Simulation summary

[MACE-MPA-0 (machine-learned potential)] Co2PdPt5 (I4/mmm), +2.4% uniaxial strain along [001]: volume = 15 Å³ per atom
[r2SCAN] InGa2Al3As6 (#25): volume = 24 Å³ per atom
[r2SCAN] TaAgGe2 (#129): 300 K lattice-scattering resistivity in the basal plane = 43.23 μΩ·cm, phonon-limited resistivity along the c axis at 300 K = 81.22 μΩ·cm, electron-phonon coupling parameter = 0.321, mean free path l_e of conduction electrons at 300 K = 7.441 nm
[SevenNet-l3i5+D3(BJ) (machine-learned potential)] AlSeI (#12): enthalpy of formation = -0.9 eV atom⁻¹
[SevenNet-0 (machine-learned potential)] ordered In0.5Al0.5P (#115) (remark: without LO-TO splitting): ω_max(Γ) = 391 cm^-1
[SevenNet-0 (machine-learned potential)] LiPbIrH6 (#216): volume = 10 Å³ per atom
[r2SCAN] Li3Ta2NbO9 (#65) (remark: doubtful): directionally averaged hole effective mass (harmonic mean) = 1.637 m_0
[r2SCAN] Au2AgAl (#123): enthalpy of formation = -0.2 eV atom⁻¹
[GW (G0W0 from r2SCAN)] Rb2YScS4 (#164): calculated direct band gap = 4.539 eV
[BEEF-vdW] RbLiZnS2 (#15): calculated direct band gap = 2.787 eV
[EAM (force field)] Ti3Mg2 (#166): volume = 19 Å³ per atom
[r2SCAN] In3AlSbAs3 (#25), keeping the In3AlSbP3 lattice: avg. NN distance r_NN = 2.514 angstrom, avg. NN distance at the As site (4 neighbors) = 2.558 angstrom